{"compound": "P1 Sb1 Si1 Zn1", "space_group": "Cc", "system": "(001) biaxial strain, ε = +1.5%", "method": "r²SCAN", "longest Si–X distance (X = first-shell neighbor) [Å]": 2.587, "strain along the (001) plane normal [%]": -1.440}
{"compound": "CuSiO3", "space_group": "Pmma", "system": "-3% uniaxial strain along [010]", "method": "r2SCAN+D3(BJ)", "remark": "not the ground state", "longest Si–X distance (X = first-shell neighbor) [Å]": 1.646, "average transverse strain [%]": 0.746}
{"compound": "MnP-type NiSi", "system": "(100) biaxial strain, ε = +1%", "method": "r²SCAN", "longest Si–X distance (X = first-shell neighbor) [Å]": 2.651, "strain along the (100) plane normal [%]": -0.805}
{"compound": "wurtz-stannite Ag2CdSiS4", "system": "(010) biaxial strain, ε = +1.2%", "method": "r²SCAN", "longest Si–X distance (X = first-shell neighbor) [Å]": 2.149, "strain along the (010) plane normal [%]": -1.459}
{"compound": "Co1 Si2 Zr2", "space_group": "C2/m", "system": "uniaxial strain ε = -3% along [100]", "method": "r²SCAN", "longest Si–X distance (X = first-shell neighbor) [Å]": 2.845, "average transverse strain [%]": 0.858}
{"compound": "Ge1 Si3", "space_group": "Cc", "system": "uniaxial strain ε = +1.5% along [100]", "method": "r²SCAN", "longest Si–X distance (X = first-shell neighbor) [Å]": 2.455, "average transverse strain [%]": -0.261}
{"compound": "SiTe2", "space_group": "Ibam", "method": "r2SCAN+D3(BJ)", "longest Si–X distance (X = first-shell neighbor) [Å]": 2.522}
{"compound": "C1 Si1", "space_group": "Imm2", "system": "(100) biaxial strain, ε = -0.8%", "method": "r²SCAN", "longest Si–X distance (X = first-shell neighbor) [Å]": 1.919, "strain along the (100) plane normal [%]": 0.212}
{"compound": "orthorhombic PtSi", "system": "uniaxial strain ε = +2% along [001]", "method": "r²SCAN", "longest Si–X distance (X = first-shell neighbor) [Å]": 2.854, "average transverse strain [%]": -0.663}
{"compound": "sinoite (Si2N2O)", "system": "(010) biaxial strain, ε = -4.5%", "method": "r²SCAN", "longest Si–X distance (X = first-shell neighbor) [Å]": 1.714, "strain along the (010) plane normal [%]": 1.762}
{"compound": "Ge1 Si2 Sn1", "space_group": "Cm", "system": "uniaxial strain ε = -1% along [010]", "method": "r²SCAN", "longest Si–X distance (X = first-shell neighbor) [Å]": 2.578, "average transverse strain [%]": 0.194}
{"compound": "open-framework Si (Si24)", "space_group": "Cmcm", "system": "uniaxial strain ε = +0.8% along [010]", "method": "HSE", "longest Si–X distance (X = first-shell neighbor) [Å]": 2.384, "average transverse strain [%]": -0.164}
{"compound": "SiGeN2O", "space_group": "P1", "method": "HSE", "longest Si–X distance (X = first-shell neighbor) [Å]": 1.747}
{"compound": "C1 Ge3 Si2", "space_group": "Imm2", "method": "r²SCAN", "longest Si–X distance (X = first-shell neighbor) [Å]": 2.397}
{"compound": "Na2 S2 Se2 Si1 Zn1", "space_group": "Fmm2", "system": "(010) biaxial strain, ε = +2.4%", "method": "r²SCAN", "longest Si–X distance (X = first-shell neighbor) [Å]": 2.287, "strain along the (010) plane normal [%]": -1.073}
{"compound": "SnSi3", "space_group": "Cmcm", "system": "-1.5% biaxial strain in the (100) plane", "method": "GGA-PBEsol", "longest Si–X distance (X = first-shell neighbor) [Å]": 2.519, "strain along the (100) plane normal [%]": 1.247}
{"compound": "Sn5GeSi3C3", "space_group": "Cm", "system": "+1% biaxial strain in the (010) plane", "method": "r²SCAN", "longest Si–X distance (X = first-shell neighbor) [Å]": 2.639, "strain along the (010) plane normal [%]": -0.530}
{"compound": "C3 Si5", "space_group": "Amm2", "system": "at 4 GPa", "method": "GGA-PBEsol", "longest Si–X distance (X = first-shell neighbor) [Å]": 1.958, "relative volume change [%]": -3.437}
{"compound": "Ge1 Si7", "space_group": "Pmm2", "system": "uniaxial strain ε = +3% along [001]", "method": "r²SCAN", "longest Si–X distance (X = first-shell neighbor) [Å]": 2.411, "average transverse strain [%]": -0.751}
{"compound": "Si1 Sn1", "space_group": "Imm2", "system": "uniaxial strain ε = -3% along [001]", "method": "r²SCAN", "longest Si–X distance (X = first-shell neighbor) [Å]": 2.607, "average transverse strain [%]": 0.801}
{"compound": "C54 TiSi2", "space_group": "Fddd", "system": "uniaxial strain ε = +1.2% along [100]", "method": "r²SCAN", "longest Si–X distance (X = first-shell neighbor) [Å]": 2.812, "average transverse strain [%]": -0.147}
{"compound": "CrB-type CaSi", "system": "uniaxial strain ε = -2% along [100]", "method": "r²SCAN", "longest Si–X distance (X = first-shell neighbor) [Å]": 2.445, "average transverse strain [%]": 0.456}
{"compound": "orthorhombic tridymite (SiO2)", "space_group": "C2221", "method": "HSE", "longest Si–X distance (X = first-shell neighbor) [Å]": 1.610}
{"compound": "Co1 In1 Si1", "space_group": "P2_1/m", "system": "(010) biaxial strain, ε = +1%", "method": "r²SCAN", "longest Si–X distance (X = first-shell neighbor) [Å]": 2.534, "strain along the (010) plane normal [%]": -0.927}